{"formula": "silicon", "case": "substitutional Sb impurity next to Cl in an interstitial position, net spin moment: 1 μB for charge +1, 0 μB for charge 0, metastable defect configuration for charge 0", "xc": "hybrid DFT (HSE06)", "remark": "one charge is never the lowest (negative U); the pair isn't bound at some charges; such energies were too low in their lab check", "Eem for electron capture at q = +1 (vertical, if radiative) [eV]": 0.10, "vertical photoionization energy for electron emission from charge state 0 [eV]": 0.63, "vertical luminescence energy for valence-band hole capture, initial defect charge 0 [eV]": 0.51, "vertical valence-band-to-defect transition energy, initial charge +1 [eV]": 1.04}
{"formula": "m-hafnium oxide", "case": "In substituting for Hf, spin-polarized, total moment 2 μB at charge state +1 and 1 μB at charge state 0", "xc": "HISS", "remark": "the same atoms are lower as another defect; such values missed their lab check", "Eem for electron capture at q = +1 (vertical, if radiative) [eV]": 4.33}
{"formula": "quartz (silica)", "sg": "P3221", "case": "K in an interstitial position, net spin moment: 1 μB for charge 0, 0 μB for charge -1, metastable defect configuration for charge 0", "xc": "HISS", "remark": "one charge is never the lowest (negative U); such values missed their lab check", "Eem for electron capture at q = 0 (vertical, if radiative) [eV]": 0.62, "vertical photoionization energy for electron emission from charge state -1 [eV]": 5.43, "vertical luminescence energy for valence-band hole capture, initial defect charge -1 [eV]": 3.54, "vertical valence-band-to-defect transition energy, initial charge 0 [eV]": 8.35}
{"formula": "4H-silicon carbide", "sg": "P63mc", "case": "F substituting for C, C k-site, spin moment 0 μB at q = +3, 1 μB at q = +2, not the ground-state structure at q = +3 but a metastable one", "xc": "DD-r²SCAN", "remark": "one charge is never the lowest (negative U); such values missed their lab check", "Eem for electron capture at q = +3 (vertical, if radiative) [eV]": 1.77, "vertical photoionization energy for electron emission from charge state +2 [eV]": 3.03, "vertical luminescence energy for valence-band hole capture, initial defect charge +2 [eV]": 0.48, "vertical valence-band-to-defect transition energy, initial charge +3 [eV]": 1.73}